DFT results

formula	symmetry	theory	net moment [μB/atom]
RaBe2Cl6	P-1, #2	r2SCAN+rVV10	0.00
SrRh2Sb2	I4/mmm	DFT-PBEsol	0.00
KGeClF2	P21/m, #11	DFT-r2SCAN	0.00
PbNbO3	Pm-3m, #221	DFT-r2SCAN	0.00
Cu2TiGa	Fm-3m, #225	r2SCAN+rVV10	0.00
BiO(IO3)	P21/c, #14	r2SCAN+rVV10	0.00
AgInSiTe4	Pc, #7	r2SCAN+rVV10	0.00
RaHgTeS	Cmc21, #36	vdW-DF-cx	0.00